Simulation summary

When Ni14GaP (P4/mmm) is calculated with r2SCAN meta-GGA, the site moments (Ga) is -0.03 μB. We ran r2SCAN meta-GGA on FeRhPdZn (F-43m) and found that its site moments (Fe) is 3.42 μB, its site moments (Rh) is 0.59 μB and its site moments (Pd) is 0.24 μB. When Ce2CrRhP2O2 (P-4m2) is calculated with r2SCAN meta-GGA, the site moments (Cr) is 2.39 μB, the site moments (Rh) is -0.23 μB and the site moments (P) is -0.12 μB. We ran r2SCAN+rVV10 on KAm2Br6 (P-31m) and found that its site moments (Am) is 6.24 μB. We ran r2SCAN+U on RbFeInF6 (C2) and found that its site moments (Fe) is 3.50 μB. We ran r2SCAN meta-GGA on Sc3TiPd4 (I4/mmm) and found that its site moments (Ti) is 0.43 μB. We ran r2SCAN meta-GGA on Y5AlSn2 (I4/mcm) and found that its site moments (Al) is 0.05 μB. When Sr6TiIr2O12 (C2/m) is calculated with r2SCAN meta-GGA, the site moments (Ir) is 0.44 μB. When KAgAlF6 (C2) is calculated with r2SCAN meta-GGA, the site moments (Ag) is 0.58 μB. When Ba2CrS4 (Pnma) is calculated with r2SCAN+rVV10, the site moments (Cr) is 1.75 μB. When LiCa2CoN2 (P4_2/mnm) is calculated with r2SCAN meta-GGA, the site moments (Co) is 1.57 μB and the site moments (N) is 0.13 μB. When KAm2F8 (C2/m) is calculated with r2SCAN meta-GGA, the site moments (Am) is 5.01 μB. We ran r2SCAN meta-GGA on CrNi5Sb (P4/mmm) and found that its site moments (Cr) is 2.49 μB. When Sc3NbCo4 (I4/mmm) is calculated with r2SCAN meta-GGA, the site moments (Nb) is -0.31 μB and the site moments (Co) is 1.27 μB. We ran r2SCAN meta-GGA on Bi6Ti3RuO18 (P1) and found that its site moments (Ru) is 1.01 μB. When rock-salt americium nitride is calculated with r2SCAN meta-GGA, the site moments (Am) is 5.60 μB and the site moments (N) is -0.37 μB. When Ni7Pt (Fm-3m) is calculated with r2SCAN meta-GGA, the site moments (Pt) is 0.30 μB. When Ti3CoTe (P21/m) is calculated with r2SCAN meta-GGA, the site moments (Co) is -0.14 μB. We ran r2SCAN meta-GGA on U3PuN4 (Cmmm) and found that its site moments (Pu) is 4.33 μB. We ran r2SCAN+U on CuAm2(SO4)2(TeO3)2 (P-1) and found that its site moments (Cu) is -0.72 μB and its site moments (Am) is 5.47 μB. We ran r2SCAN meta-GGA on Sr2LaIn (P4mm) and found that its site moments (La) is 0.37 μB and its site moments (In) is -0.10 μB. We ran r2SCAN+U on Na2LiCeBr6 (P2_1/c) and found that its site moments (Ce) is 1.01 μB. We ran r2SCAN meta-GGA on YFeNi (Imma) and found that its site moments (Y) is -0.29 μB, its site moments (Fe) is 2.68 μB and its site moments (Ni) is 0.48 μB. We ran r2SCAN+U on Sr2La3CuFe4O15 (R-3m) and found that its site moments (Cu) is -0.84 μB.